Calculated properties

Calculations on YRh$_4$In [F$\bar{4}$3m] with r2SCAN yield a states at the Fermi level of 1.07 per eV per atom.